First-principles data

amorphous SiO2 surface with 4.1 OH groups per nm², band of the O-H stretch of OH bonded to Si (2 modes per cell) at the reacting site before the step O-H* + Si(nPr)(OMe)3 → O-Si(OMe)3* + C3H8, simulation cell of 1.5 nm²
functional: rev-vdW-DF2
remark: such values missed their lab check in r2SCAN+rVV10; one small patch, and a learned potential made the glass
intensity-weighted band centre (harmonic): 3716 1/cm